Calculated properties

| Compound | Symmetry | Method | K$_{0}$ [GPa] |
|---|---|---|---|
| Sr2SeS | P4/mmm | PBE | 45 |